Simulation summary

DFT (r2SCAN) run on FeSi64 (P-43m), (110) surface, ending in 16 Si over FeSi16 finished: work function = 4.88 eV
DFT (r2SCAN) run on InTa3O9 (P21/m), (10-2) surface, ending in 2 O over 2 O and O finished: surface energy σ = 0.83 J/m2
r²SCAN with HSE06 band edges run on ordered Ga0.2Al0.8P (Imm2), phosphorus-on-aluminum antisite defect, 4d position, fractional coordinates 0, 0.4, 0, optimal growth conditions for forming this defect finished: formation energy (charge +2, Fermi level at VBM) = -0.80 eV, formation energy (charge +1, Fermi level at VBM) = 0.47 eV, formation energy (charge 0, Fermi level at VBM) = 2.03 eV, formation energy (charge -1, Fermi level at VBM) = 4.26 eV, formation energy (charge -2, Fermi level at VBM) = 7.04 eV
r²SCAN with HSE06 band edges run on cubic cadmium monosulfide (F-43m), sulfur-on-cadmium antisite defect, at the defect's most favorable μ limit (remark: further charges may be stable) finished: defect formation energy with EF halfway between the VBM and CBM = 2.17 eV
hybrid DFT (HSE06) run on Cd1 Cu2 Ge1 S3 Te1 (Cm), antimony substituting for germanium finished: donor level (1+/0) above Ev = 0.73 eV, donor level (1+/0) below Ec = 0.47 eV, acceptor level (0/1-) above Ev = 0.97 eV, acceptor level (0/1-) below Ec = 0.23 eV
r²SCAN with HSE06 band edges run on Rb2Na3ReO6 (C2/m), Mg on Na's site, site 4h at 0 0.17 0.5 (remark: further charges may be stable) finished: donor level (1+/0) above Ev = 2.51 eV, donor level (1+/0) below Ec = 1.03 eV
r²SCAN+rVV10 run on antiperovskite La3InN, In_La + La_In antisite pair, charge: 0 finished: close anti-site pair energy = 4.41 eV
PBE0 run on quartz (silicon(IV) oxide) (P3221), carbon-copper pair (C_Si–Cu_i) (remark: the host may rearrange around C_Si–Cu_i(-1); C_Si–Cu_i can rearrange into a lower defect) finished: acceptor level (0/1-) above Ev = 5.59 eV